First-principles data

Q: What does PBE+D3(BJ) give for a 2D slab of Mg3CuCl8 (#10) (2L)?
A: The energy of cleavage is 0.22 J/m2.

Q: What does PBE give for A15 Zr3Au (remark: doubtful: the average over energy may be far from the value at the Fermi level itself, and can even change the other way)?
A: The near-Fermi-level density of states (DOS, window half-width ≈ 0.4 eV) is 0.960 states/eV per atom.

Task: estimate the PBE result for phosphorus replacing tellurium (site 2 of 4) in a sheet of WMoTe4 (x_P = 4.17%) (remark: doubtful).
Answer: E_vac − EF 4.43 eV

Task: estimate the AM05 result for a (100) slab of Ga3AsSb2 (#119) (thickness t = 8.4 Å) (remark: doubtful: it includes the strain energy of another functional's geometry).
Answer: surface energy per unit area 0.52 J/m2

Task: estimate the r2SCAN result for SnGeSiN4 (#11).
Answer: electron effective mass 0.29 m_e

Q: What does rev-vdW-DF2 give for copper replacing germanium (site 1 of 2) in Ge2BiSbTe5 (#160) (x_Cu = 25%)?
A: The calculated ε(lowest unoccupied) − ε(highest occupied) is 0.000 eV.

Task: estimate the HSE06 result for arsenic replacing sulfur in a sheet of ZrS2 (+1% in-plane biaxial strain, 12.5% As doping) (remark: doubtful).
Answer: E_vac − EF 6.57 eV

Q: What does PBEsol give for the (100) surface of AgCuS (Cmcm) (7.8 Å film)?
A: The ionization potential (IP) is 5.55 eV.

Q: What does LDA give for Ag3Zn (C2/m)?
A: The volume is 15.4 Å³/atom.

Q: What does LDA give for a sheet of Hf2Sn2TeS3Se4 (remark: doubtful: it includes the strain energy of another functional's geometry)?
A: The formation energy is -0.76 eV atom⁻¹.

Task: estimate the PBE result for a neutral B interstitial in NbWMoSi6 (Fmm2) (27-atom cell).
Answer: near-Fermi-level density of states (DOS, window half-width ≈ 0.4 eV) 0.187 states/eV per atom

Q: What does PBE give for CaB2C2 (#140)?
A: The formation energy is -0.38 eV atom⁻¹.